Formula; Symmetry; System; Theory; net magnetic moment μ [μ_B/atom]
CoRu3MoTi3; P4mm; +3% biaxial strain in the (100) plane, other dimensions held; DFT-LDA; 0.2
Nd2CuO4; I4/mmm; -; N12; 0.8
FeLiBr2I2; C2; -; PBEsol+SOC; 0.0
VKCs2Cl6; Fm-3m; -; PBEsol+SOC; 0.2